DFT results

Li2MgZrO4 (I-4m2), (100) surface, 8.4 Å film | MACE-MPA-0 (machine-learned potential) | E_surf: 0.73 J m⁻²
Zn2SiO4 phase II(110) surface, 5.0 Å thick | SevenNet-0 (machine-learned potential) | E_surf: 0.66 J m⁻²
Bi4Sb2Te3S6, isolated sheet | GGA-PBEsol (remark: doubtful) | directionally averaged hole effective mass (harmonic mean): 0.928 mₑ
orthorhombic Ni3RuSi8 (Cmmm), neutral interstitial Ni, 24 atoms per supercell | GGA-PBE | electronic density of states near the Fermi level (within about 0.4 eV): 0.283 states/eV per atom